With PBE0-D3(BJ), we obtain for the gas-phase reaction CuMe → Cu + Me an interatomic distance from copper to the carbon atom of the leaving ligand in the reactant of 1.876 angstrom, a total Mayer-Wiberg bond order to the leaving ligand of 0.94, a relaxed force constant (1/compliance constant) of the scissile bond of 216 N/m, a net charge on the dissociating ligand in the undissociated reactant from Bader analysis of -0.24 e and a ΔE_elec for dissociation into unrelaxed fragments of 263 kJ mol⁻¹.